Calculated properties

amorphous Ga-Zn oxide (Ga:Zn = 1:5), O atom (bonded to 4 Zn; 3.69 Å from the defect) at an O vacancy with one H 2.6 Å away (charge -1; as H on metal; the missing O was bonded to 1 Ga and 2 Zn; the metals nearest to the vacant site are Zn at 1.4 Å, Zn at 1.5 Å, Zn at 1.8 Å, Ga at 2.5 Å and Zn at 2.9 Å); DFT-r2SCAN (remark: such values missed their lab check; a learned potential made the glass; it may ionize in a larger cell; metals trap two of the electrons, and in HSE06 such forms are almost never as stable as charge +1); ¹⁷O C_Q: 2.18 MHz; ηQ: 0.81
amorphous multicomponent oxide with In, Ga and Zn cations in a mole ratio of 3:1:1, O atom (bonded to 3 In; 3.14 Å from the defect) at interstitial H (charge -1; as a hydroxyl; nearest metals Zn at 2.6 Å, In at 2.9 Å, In at 2.9 Å, Ga at 3.0 Å and In at 3.1 Å); DFT-r2SCAN (remark: such values missed their lab check; a learned potential made the glass; it may ionize in a larger cell; metals trap two of the electrons, and in HSE06 such forms are almost never as stable as charge +1); ¹⁷O C_Q: 5.14 MHz; ηQ: 0.17
amorphous In-Zn oxide (In:Zn = 5:1), O atom (bonded to 3 In; 3.79 Å from the defect) at interstitial H (charge +1; as a hydroxyl; nearest metals In at 2.6 Å, In at 2.7 Å, In at 2.7 Å, In at 2.8 Å and In at 2.8 Å); DFT-r2SCAN (remark: such values missed their lab check; a learned potential made the glass); ¹⁷O C_Q: 5.82 MHz; ηQ: 0.24
amorphous indium-zinc oxide (1:2 In:Zn), O atom (bonded to 1 In and 3 Zn; 2.92 Å from the defect) at an O vacancy holding two H (charge +2; as one H on metal and a hydroxyl; the missing O was bonded to 2 In and 2 Zn; nearest metals Zn at 1.9 Å, In at 2.4 Å, Zn at 2.7 Å, In at 2.7 Å and Zn at 3.1 Å); LAK on r²SCAN geometries (remark: such values missed their lab check; a learned potential made the glass; the sign means little, as η is near 1); ¹⁷O C_Q: 2.09 MHz